Relaxed structures from a DFT study of these cases:
- an O vacancy with added F near the interface of Al2O3 on Ge(001)
- an O vacancy near the interface of Al2O3 on Ge(001)

They can include metastable forms and reference structures, such as a clean host or a free molecule. Learned potentials proposed many of the starting structures, and made any amorphous part.

A periodic cell (Al52FGe96H4O90, charge -1), relaxed in r2SCAN:
243
Lattice="11.3521 0 0 0 11.3521 0 0.9681 0.4424 29.8057" pbc="T T T"
O 8.507 8.744 0.103
Ge 5.012 10.616 0.279
Ge 4.396 4.195 0.431
Ge 2.121 1.913 0.476
Ge 7.538 1.446 0.71
Ge 10.514 4.856 0.725
Ge 0.963 6.53 0.861
Ge 7.416 7.504 0.926
Ge 9.863 9.721 0.887
Ge 3.395 0.301 1.927
Ge 0.301 3.017 1.854
Ge 6.011 2.972 1.915
Ge 3.056 5.737 1.893
Ge 5.764 8.895 2.012
Ge 8.829 5.888 2.149
Ge 0.223 8.498 2.118
Ge 8.767 0.063 2.233
Ge 1.755 10.163 3.243
Ge 4.458 7.257 3.315
Ge 10.297 1.567 3.384
Ge 1.739 4.315 3.431
Ge 7.327 4.441 3.404
Ge 4.611 1.656 3.502
Ge 7.317 10.009 3.58
Ge 10.163 7.27 3.663
Ge 0.353 0.151 4.799
Ge 8.803 2.99 4.781
Ge 5.902 5.87 4.799
Ge 3.074 8.689 4.757
Ge 5.968 0.179 4.906
Ge 3.151 3.002 4.914
Ge 0.31 5.766 4.862
Ge 8.759 8.68 5.022
Ge 1.693 7.262 6.241
Ge 4.513 10.075 6.231
Ge 1.733 1.549 6.287
Ge 7.411 1.589 6.279
Ge 10.215 4.38 6.253
Ge 4.54 4.46 6.287
Ge 7.324 7.218 6.319
Ge 10.248 10.136 6.285
Ge 3.14 0.123 7.689
Ge 8.829 0.186 7.706
Ge 0.279 2.976 7.674
Ge 5.971 3.014 7.675
Ge 8.8 5.8 7.677
Ge 3.119 5.87 7.685
Ge 0.276 8.665 7.678
Ge 5.925 8.685 7.685
Ge 4.562 1.564 9.1
Ge 10.237 1.589 9.128
Ge 1.698 4.419 9.09
Ge 7.405 4.394 9.103
Ge 10.204 7.237 9.109
Ge 4.527 7.275 9.105
Ge 1.706 10.073 9.082
Ge 7.379 10.098 9.095
Ge 6.004 0.183 10.545
Ge 11.677 0.159 10.489
Ge 3.09 2.957 10.501
Ge 8.805 2.985 10.539
Ge 11.646 5.833 10.54
Ge 5.985 5.851 10.455
Ge 3.098 8.67 10.508
Ge 8.782 8.667 10.522
Ge 4.558 4.417 11.806
Ge 10.25 4.368 11.95
Ge 7.346 7.236 11.943
Ge 4.51 10.102 11.879
Ge 10.239 10.126 11.87
Ge 1.687 1.54 11.995
Ge 7.44 1.579 12.014
Ge 1.7 7.289 11.972
Ge 5.933 3.07 13.289
Ge 3.18 5.798 13.253
Ge 8.825 5.808 13.308
Ge 5.871 8.686 13.299
Ge 11.628 8.785 13.349
Ge 11.557 2.882 13.45
Ge 3.138 11.456 13.39
Ge 8.964 11.521 13.399
Ge 1.806 4.329 14.634
Ge 7.37 10.099 14.586
Ge 4.658 1.517 14.705
Ge 10.194 7.323 14.674
Ge 7.446 4.356 14.75
Ge 4.482 7.226 14.759
Ge 1.647 10.17 14.919
Ge 10.134 1.632 15.134
Ge 11.758 5.892 15.822
Ge 6.468 0.516 15.936
Ge 6.267 6.076 15.999
Ge 8.56 8.58 16.027
Ge 3.117 2.805 16.092
Ge 2.774 8.369 16.156
Ge 7.952 2.509 16.322
Ge 0.572 0.444 16.572
O 7.504 7.223 16.684
O 1.476 7.078 16.823
H 11.029 5.199 16.987
O 1.78 1.918 17.081
O 6.421 3.267 17.322
H 5.939 11.491 17.3
O 9.119 9.492 17.38
O 3.561 9.102 17.498
O 3.583 3.572 17.633
O 5.745 5.899 17.727
O 8.736 2.381 17.996
O 11.73 10.995 18.09
O 6.455 9.133 18.161
Al 5.237 4.256 18.385
Al 1.837 3.158 18.555
Al 0.983 6.778 18.587
Al 6.601 7.359 18.567
Al 4.779 9.164 18.702
O 1.678 5.107 18.804
Al 7.091 2.488 18.903
O 11.407 3.078 18.949
O 5.828 1.313 18.969
Al 8.386 9.369 18.992
O 1.284 8.332 19.21
O 10.745 6.229 19.328
O 8.136 7.587 19.421
Al 11.707 9.784 19.403
Al 9.877 2.228 19.523
O 5.079 7.693 19.63
O 6.592 3.979 19.717
O 4.341 4.759 19.834
O 10.072 9.153 19.851
O 4.474 10.43 19.904
Al 11.206 4.596 20.008
O 7.693 10.669 19.976
Al 6.03 11.384 20.042
O 2.46 3.013 20.213
O 8.142 1.966 20.278
Al 2.686 4.934 20.337
Al 9.78 7.428 20.367
O 10.24 0.707 20.534
O 9.79 3.773 20.675
O 1.354 10.68 20.726
Al 5.597 4.373 21.135
O 2.95 6.573 21.115
Al 3.116 10.469 21.099
Al 8.367 0.387 21.342
O 1.051 4.971 21.273
Al 4.532 7.474 21.308
Al 8.429 3.158 21.591
Al 11.563 0.419 21.656
O 6.404 0.611 21.678
O 5.615 6.056 21.725
O 11.148 7.366 21.747
Al 2.671 2.348 21.844
O 3.47 0.675 21.931
O 8.772 6.921 21.863
O 4.603 3.148 22.012
Al 1.382 6.603 21.952
O 3.566 8.995 22.044
O 6.236 8.372 22.242
O 0.943 1.852 22.345
Al 7.072 6.82 22.345
O 7.293 4.225 22.369
O 8.814 1.705 22.554
O 8.449 10.36 22.656
Al 5.065 0.826 22.782
Al 10.044 7.06 23.107
Al 6.858 9.713 23.186
O 11.224 10.877 23.174
O 2.563 3.245 23.445
O 5.294 10.545 23.443
O 1.652 6.663 23.616
Al 4.289 3.434 23.758
Al 4.022 9.285 23.78
O 7.382 6.389 24.04
Al 9.719 10.228 23.973
Al 0.914 2.673 24.085
O 4.83 1.791 24.24
Al 7.031 4.534 24.155
F 4.147 7.377 24.209
O 9.99 8.436 24.209
Al 8.877 1.803 24.269
O 10.378 5.76 24.32
O 10.294 2.868 24.45
O 5.318 4.583 24.489
O 2.578 10.021 24.604
Al 1.041 10.899 24.557
O 7.384 2.676 24.657
Al 12.138 5.885 24.806
O 7.258 9.092 24.845
O 8.998 11.545 25.004
O 1.341 1.209 25.09
O 0.91 4.194 25.244
Al 9.92 4.351 25.445
Al 7.637 7.431 25.435
O 4.79 9.22 25.457
O 11.247 10.038 25.611
O 8.124 4.674 25.752
Al 5.185 1.398 25.924
Al 4.475 7.329 25.98
Al 10.718 8.228 25.978
O 12.081 7.012 26.183
O 6.512 11.621 26.195
Al 6.307 9.833 26.306
Al 3.367 10.084 26.326
O 3.752 0.529 26.4
Al 7.305 3.203 26.382
O 9.042 7.566 26.476
O 6.225 7.282 26.618
O 2.828 3.086 26.735
Al 2.188 1.402 26.808
O 5.568 2.97 26.811
O 3.812 5.816 26.79
Al 8.343 11.611 26.756
O 3.151 8.223 26.933
Al 0.987 3.785 27.046
O 8.409 2.075 27.073
O 10.452 3.925 27.065
Al 4.139 4.076 27.341
O 1.796 10.778 27.276
Al 2.118 6.621 27.412
O 7.855 9.899 27.354
Al 11.286 10.541 27.439
O 11.987 2.078 27.52
O 9.98 11.697 27.535
O 10.684 8.895 27.682
O 4.871 9.84 27.673
Al 10.156 2.205 27.787
O 1.568 5.089 28.004
Al 8.956 8.636 28
Al 6.338 6.861 28.393
H 5.121 10.497 28.379
O 6.114 5.141 28.7
Al 3.777 8.566 28.732
O 2.697 1.274 28.941
O 2.315 7.458 29.002
O 7.933 7.464 28.99
Al 2.118 10.991 29.055
H 10.822 5.084 29.186
O 4.099 3.628 29.303
O 5.107 7.63 29.283
O 11.738 10.825 29.307
O 9.735 2.549 29.483
O 7.376 0.807 29.678
O 3.162 9.856 29.732

A periodic cell (Al52FGe96H4O90, charge -1), relaxed in r2SCAN:
243
Lattice="11.3521 0 0 0 11.3521 0 0.9681 0.4424 29.8057" pbc="T T T"
O 8.559 8.772 0.111
Ge 4.466 4.227 0.44
Ge 5.093 10.607 0.411
Ge 2.109 1.941 0.455
Ge 7.554 1.471 0.689
Ge 10.658 4.91 0.671
Ge 1.118 6.595 0.708
Ge 7.488 7.47 0.83
Ge 9.941 9.713 0.895
Ge 3.39 0.325 1.86
Ge 6.025 2.955 1.92
Ge 0.358 3.059 1.863
Ge 3.128 5.781 1.853
Ge 5.882 8.838 1.989
Ge 8.898 5.861 2.063
Ge 0.298 8.468 2.073
Ge 8.832 0.085 2.183
Ge 1.801 10.133 3.209
Ge 4.497 7.273 3.302
Ge 10.339 1.592 3.365
Ge 1.813 4.353 3.407
Ge 7.39 4.433 3.363
Ge 4.662 1.609 3.482
Ge 7.383 10.04 3.546
Ge 10.226 7.235 3.61
Ge 0.405 0.161 4.763
Ge 8.847 2.995 4.779
Ge 5.969 5.878 4.766
Ge 3.12 8.693 4.758
Ge 6.011 0.155 4.911
Ge 3.193 2.981 4.877
Ge 0.357 5.754 4.857
Ge 8.813 8.665 4.967
Ge 4.596 4.446 6.249
Ge 1.735 7.254 6.24
Ge 4.553 10.066 6.246
Ge 10.293 10.129 6.25
Ge 1.771 1.55 6.276
Ge 7.454 1.584 6.275
Ge 10.258 4.376 6.259
Ge 7.375 7.223 6.302
Ge 3.17 0.123 7.693
Ge 8.869 0.168 7.703
Ge 0.313 2.964 7.683
Ge 6.01 3.008 7.673
Ge 3.167 5.845 7.677
Ge 8.836 5.801 7.676
Ge 0.31 8.663 7.67
Ge 5.965 8.667 7.694
Ge 4.59 1.563 9.107
Ge 10.267 1.576 9.142
Ge 1.734 4.406 9.102
Ge 7.438 4.393 9.108
Ge 10.233 7.24 9.113
Ge 4.567 7.252 9.123
Ge 1.733 10.069 9.09
Ge 7.409 10.083 9.11
Ge 3.12 2.942 10.53
Ge 6.023 5.829 10.495
Ge 11.67 5.83 10.544
Ge 3.117 8.653 10.52
Ge 0.345 11.492 10.515
Ge 6.018 0.169 10.558
Ge 8.83 2.984 10.554
Ge 8.807 8.649 10.551
Ge 4.58 4.406 11.851
Ge 4.523 10.082 11.91
Ge 10.248 10.117 11.907
Ge 1.71 1.517 12.025
Ge 7.447 1.575 12.021
Ge 10.279 4.372 11.971
Ge 7.389 7.207 12.001
Ge 1.706 7.281 11.996
Ge 5.943 3.035 13.336
Ge 3.186 5.796 13.285
Ge 5.887 8.658 13.331
Ge 8.881 5.787 13.407
Ge 11.618 8.76 13.396
Ge 3.125 11.411 13.45
Ge 8.968 11.542 13.417
Ge 11.579 2.882 13.458
Ge 7.392 10.09 14.594
Ge 1.815 4.325 14.666
Ge 4.646 1.481 14.755
Ge 7.457 4.319 14.816
Ge 4.439 7.255 14.799
Ge 10.254 7.307 14.814
Ge 1.597 10.133 14.999
Ge 10.097 1.703 15.128
Ge 6.431 0.44 15.991
Ge 11.843 5.863 15.966
Ge 6.224 6.053 15.978
Ge 3.125 2.807 16.132
Ge 8.566 8.617 16.089
Ge 2.742 8.363 16.28
Ge 7.822 2.449 16.438
Ge 11.82 0.501 16.536
O 7.361 7.32 16.673
H 11.032 5.136 17.037
O 1.723 6.875 16.959
O 1.76 1.887 17.058
O 6.275 2.998 17.419
H 5.97 11.464 17.403
O 3.636 9.223 17.476
O 8.998 9.574 17.452
O 3.592 3.52 17.689
O 5.836 5.748 17.716
O 8.58 2.2 18.107
O 11.416 11.295 18.114
O 6.457 9.21 18.35
Al 5.18 4.187 18.407
Al 6.614 7.358 18.483
Al 1.687 2.958 18.584
O 0.993 8.617 18.706
O 1.453 4.779 18.772
Al 1.143 6.902 18.771
Al 4.746 9.186 18.784
Al 6.913 2.24 19.047
O 11.301 2.865 19.002
Al 8.252 9.402 19.086
O 5.697 1.062 19.341
Al 11.494 9.966 19.312
O 10.823 6.268 19.358
O 4.996 7.553 19.367
O 8.129 7.556 19.368
Al 9.775 2.127 19.544
O 6.389 3.799 19.727
Al 11.186 4.561 19.946
O 4.214 4.937 19.861
O 9.954 9.229 19.897
O 2.382 6.748 20.114
O 2.473 2.876 20.217
O 4.356 10.225 20.153
O 7.633 10.635 20.232
Al 2.486 4.74 20.259
Al 9.781 7.463 20.307
O 8.031 1.871 20.432
Al 5.914 11.148 20.46
O 10.181 0.649 20.614
O 9.724 3.748 20.626
Al 4.277 6.608 20.618
O 1.241 10.746 20.655
Al 2.901 10.313 21.215
Al 5.729 4.317 21.254
O 1.019 4.975 21.319
O 5.813 6.091 21.453
Al 8.54 11.642 21.455
Al 8.463 3.103 21.644
Al 11.553 0.432 21.705
Al 1.469 6.751 21.739
O 11.19 7.448 21.678
O 8.786 6.99 21.807
Al 2.692 2.273 21.892
O 4.588 3.23 22.045
O 2.836 8.735 21.987
F 3.354 5.942 22.055
O 3.323 0.511 22.181
Al 7.046 7.094 22.225
O 6.356 8.641 22.197
O 6.077 11.415 22.231
O 0.9 1.914 22.317
O 7.269 4.152 22.353
O 8.854 1.7 22.64
O 8.477 10.433 22.829
Al 10.062 7.169 23.015
O 11.237 10.907 23.218
Al 4.737 0.457 23.318
Al 6.724 9.905 23.282
O 2.575 3.22 23.45
O 1.639 6.967 23.539
Al 2.899 8.29 23.679
Al 4.286 3.452 23.779
O 7.338 6.469 23.917
Al 0.896 2.712 24.032
Al 7.116 4.617 24.099
Al 9.738 10.295 24.104
O 10.42 5.829 24.202
O 10.015 8.462 24.198
O 4.798 1.865 24.377
Al 8.863 1.892 24.351
O 4.263 7.597 24.443
O 5.113 10.451 24.404
O 10.296 2.967 24.474
O 5.308 4.785 24.456
O 2.44 9.833 24.54
O 7.362 2.811 24.649
Al 1.018 10.893 24.634
Al 12.145 5.984 24.685
O 7.259 9.15 24.91
O 1.318 1.239 25.013
O 0.983 4.307 25.122
O 9.003 11.669 25.119
Al 9.93 4.48 25.411
Al 4.958 6.36 25.39
Al 7.697 7.467 25.364
O 11.088 10.117 25.611
O 8.153 4.79 25.682
Al 3.775 9.955 25.851
Al 10.742 8.281 25.972
Al 5.109 1.504 26.113
O 12.114 7.035 26.106
Al 6.545 10.101 26.261
O 3.721 0.437 26.375
O 6.597 0.535 26.372
Al 7.264 3.327 26.389
O 6.378 6.886 26.44
O 9.082 7.636 26.441
O 2.852 3.008 26.569
Al 2.118 1.375 26.707
O 3.903 5.815 26.682
O 3.005 8.485 26.788
Al 8.408 0.469 26.873
O 5.545 3.112 26.853
Al 1.027 3.886 26.91
O 8.51 2.307 27.039
O 10.543 4.174 27.033
O 5.11 9.577 27.036
Al 2.309 6.815 27.212
O 1.556 11.047 27.193
O 8.011 10.056 27.353
O 11.979 2.251 27.46
Al 3.725 4.204 27.475
Al 11.215 10.639 27.489
O 9.996 0.521 27.688
O 10.733 8.938 27.689
Al 10.203 2.404 27.806
O 1.956 5.064 27.817
Al 9 8.702 27.954
Al 6.393 6.84 28.251
Al 3.972 8.714 28.328
O 6.331 5.183 28.84
O 2.674 1.351 28.919
O 2.464 7.487 28.87
O 7.982 7.523 28.903
H 5.647 10.535 28.865
Al 2.177 11.017 28.863
H 11.048 5.099 29.098
O 5.184 7.711 29.065
O 4.072 3.713 29.331
O 11.823 10.803 29.345
O 3.37 9.963 29.409
O 9.695 2.715 29.493
O 7.386 0.805 29.654

A periodic cell (Al52FGe96H4O90, charge -1), relaxed in r2SCAN:
243
Lattice="11.3521 0 0 0 11.3521 0 0.9681 0.4424 29.8057" pbc="T T T"
O 8.499 8.748 0.084
Ge 4.383 4.244 0.414
Ge 5.015 10.594 0.446
Ge 2.089 1.972 0.475
Ge 7.493 1.432 0.696
Ge 10.607 4.878 0.727
Ge 1.097 6.521 0.825
Ge 7.43 7.435 0.803
Ge 9.868 9.706 0.865
Ge 3.356 0.347 1.899
Ge 0.318 3.027 1.894
Ge 5.981 2.967 1.883
Ge 3.097 5.726 1.963
Ge 0.261 8.481 2.04
Ge 5.828 8.802 1.976
Ge 8.851 5.865 2.08
Ge 8.78 0.062 2.195
Ge 1.767 10.132 3.208
Ge 4.479 7.253 3.336
Ge 10.303 1.554 3.377
Ge 7.353 4.417 3.356
Ge 4.652 1.624 3.488
Ge 1.773 4.293 3.461
Ge 7.341 9.998 3.54
Ge 10.205 7.244 3.597
Ge 0.38 0.138 4.775
Ge 8.818 2.98 4.769
Ge 5.955 5.859 4.78
Ge 3.093 8.691 4.758
Ge 5.996 0.144 4.897
Ge 3.181 2.952 4.911
Ge 0.328 5.753 4.852
Ge 8.791 8.65 4.965
Ge 10.235 4.367 6.245
Ge 1.712 7.247 6.232
Ge 4.537 10.061 6.234
Ge 1.753 1.521 6.287
Ge 7.436 1.57 6.267
Ge 4.577 4.436 6.258
Ge 7.37 7.205 6.302
Ge 10.269 10.111 6.25
Ge 8.858 0.163 7.69
Ge 0.301 2.96 7.665
Ge 5.998 2.997 7.667
Ge 3.148 5.843 7.666
Ge 8.83 5.787 7.675
Ge 0.293 8.649 7.666
Ge 5.96 8.662 7.671
Ge 3.164 11.458 7.694
Ge 4.585 1.552 9.099
Ge 10.26 1.573 9.119
Ge 1.722 4.4 9.086
Ge 7.43 4.381 9.096
Ge 4.565 7.245 9.09
Ge 10.231 7.223 9.112
Ge 1.726 10.053 9.076
Ge 7.406 10.077 9.089
Ge 6.03 0.166 10.54
Ge 3.116 2.943 10.507
Ge 8.828 2.975 10.533
Ge 6.013 5.826 10.465
Ge 11.672 5.814 10.544
Ge 3.132 8.644 10.485
Ge 8.801 8.645 10.529
Ge 0.347 11.495 10.483
Ge 4.587 4.392 11.825
Ge 4.534 10.075 11.87
Ge 10.261 10.114 11.865
Ge 1.71 1.52 11.995
Ge 7.461 1.571 12.007
Ge 10.26 4.36 11.961
Ge 7.374 7.208 11.965
Ge 1.75 7.267 11.96
Ge 5.956 3.037 13.314
Ge 3.218 5.783 13.274
Ge 5.888 8.664 13.308
Ge 11.676 8.768 13.313
Ge 11.574 2.866 13.442
Ge 8.843 5.787 13.362
Ge 3.16 11.427 13.389
Ge 8.984 11.524 13.39
Ge 1.82 4.309 14.629
Ge 7.394 10.099 14.566
Ge 4.668 1.48 14.727
Ge 10.255 7.343 14.662
Ge 7.415 4.35 14.806
Ge 4.501 7.22 14.798
Ge 1.654 10.15 14.912
Ge 10.136 1.639 15.134
Ge 11.78 5.88 15.821
Ge 6.476 0.47 15.966
Ge 8.606 8.599 15.991
Ge 3.115 2.78 16.091
Ge 6.307 6.122 16.07
Ge 2.768 8.351 16.169
Ge 7.922 2.477 16.355
O 7.672 7.156 16.476
Ge 0.561 0.432 16.553
O 1.512 7.029 16.838
H 11.026 5.188 16.971
O 1.773 1.898 17.076
O 6.36 3.126 17.353
O 9.009 9.499 17.405
H 5.991 11.443 17.355
O 3.555 9.11 17.491
O 3.582 3.554 17.623
O 5.846 5.886 17.816
O 8.693 2.296 18.034
O 11.671 10.976 18.056
O 6.396 8.953 18.299
Al 5.258 4.208 18.384
Al 1.828 3.131 18.56
Al 0.989 6.737 18.608
O 1.675 5.061 18.826
Al 4.69 9.111 18.779
Al 7.039 2.362 18.953
O 11.397 3.027 18.963
Al 6.414 7.242 18.973
Al 8.259 9.274 19.001
O 5.773 1.226 19.173
O 1.241 8.322 19.171
O 10.748 6.178 19.341
Al 11.652 9.765 19.377
Al 9.85 2.183 19.518
O 8.089 7.494 19.493
O 6.612 3.897 19.708
O 4.362 4.741 19.8
O 4.86 7.685 19.779
O 10.024 9.112 19.823
O 4.403 10.421 19.923
Al 11.185 4.542 20.033
O 7.662 10.604 20.045
O 2.477 2.972 20.207
Al 5.985 11.268 20.222
O 8.089 1.843 20.328
Al 2.711 4.87 20.349
Al 9.798 7.397 20.357
O 10.233 0.66 20.538
O 9.741 3.701 20.652
O 1.309 10.704 20.67
Al 5.645 4.396 21.107
Al 3.043 10.471 21.087
O 2.943 6.454 21.167
O 1.021 4.9 21.307
Al 8.512 11.629 21.341
O 5.863 6.115 21.461
Al 11.582 0.43 21.649
Al 8.385 3.084 21.584
Al 4.468 7.391 21.566
O 11.208 7.372 21.731
Al 2.682 2.37 21.865
O 8.847 6.913 21.857
O 3.404 0.655 22.012
O 4.528 3.327 22.024
Al 1.39 6.536 21.976
O 3.407 9.024 22.006
O 6.24 11.533 21.991
O 6.37 8.542 22.093
O 0.92 1.894 22.313
Al 7.14 6.996 22.252
O 7.247 4.144 22.353
O 8.8 1.653 22.564
O 8.493 10.352 22.708
Al 4.859 0.552 23.055
Al 10.094 7.105 23.085
Al 6.755 9.875 23.14
O 11.249 10.881 23.155
O 4.441 7.216 23.444
O 2.553 3.231 23.486
O 1.668 6.71 23.646
Al 3.83 8.935 23.748
Al 4.281 3.459 23.77
O 5.066 10.324 23.836
O 7.368 6.446 23.942
Al 0.871 2.685 24.045
Al 9.747 10.265 24.004
Al 7.087 4.583 24.096
O 9.992 8.462 24.195
O 4.821 1.824 24.27
Al 8.829 1.836 24.272
O 10.373 5.794 24.286
O 10.254 2.897 24.441
O 5.288 4.774 24.46
Al 1.041 10.887 24.546
O 7.346 2.751 24.616
O 2.544 9.958 24.64
Al 12.114 5.912 24.795
O 7.081 9.144 24.895
O 1.277 1.216 25.039
O 8.988 11.589 25.022
Al 4.8 6.494 25.114
O 0.861 4.216 25.189
Al 9.906 4.396 25.415
Al 7.626 7.48 25.367
F 4.319 8.308 25.39
O 11.184 10.084 25.588
O 8.128 4.72 25.688
Al 5.123 1.486 26.018
Al 10.709 8.265 25.962
O 6.531 0.404 26.21
O 12.015 6.993 26.192
O 3.686 0.56 26.373
Al 7.25 3.266 26.356
O 6.272 6.919 26.388
O 9.023 7.658 26.418
Al 6.363 9.992 26.364
Al 3.245 10.102 26.357
O 3.712 5.916 26.468
O 2.765 3.061 26.602
Al 2.103 1.416 26.726
O 5.55 3.043 26.787
Al 8.353 11.713 26.759
O 8.435 2.182 27.018
Al 0.945 3.828 26.967
O 10.459 4.056 27.065
O 2.668 8.58 27.134
O 4.851 9.757 27.22
O 1.677 10.982 27.239
Al 2.186 6.834 27.277
Al 3.588 4.338 27.423
O 7.885 9.994 27.37
Al 11.245 10.6 27.432
O 11.942 2.167 27.505
O 9.964 0.424 27.569
O 10.684 8.937 27.668
Al 10.133 2.294 27.782
O 1.87 5.068 27.824
Al 8.955 8.684 27.95
Al 6.343 6.851 28.195
Al 3.867 8.665 28.534
O 6.159 5.199 28.762
O 7.971 7.451 28.875
H 5.493 10.571 28.902
O 2.646 1.336 28.974
O 2.651 7.227 29.009
Al 2.115 11.029 29.006
H 11.027 5.061 29.143
O 5.264 7.812 29.09
O 3.986 3.752 29.312
O 11.738 10.828 29.308
O 9.652 2.601 29.472
O 3.212 9.901 29.619
O 7.327 0.754 29.686
